Calculated properties

Within rigid-ion Morse (force field), Ca$_{2}$Sc$_{2}$O$_{5}$ (P4/mmm, no. 123) (remark: doubtful: the cell is unstable against strain in DFT) is found to have an elastic modulus C$_{44}$ of 23.98 GPa, a ν$_{H}$ of 0.329, a polycrystalline P-wave velocity of 7.838 km/s, a transverse sound velocity v$_{t}$ of the polycrystalline aggregate of 3.955 km/s and a Debye characteristic temperature from elastic data of 549.5 K.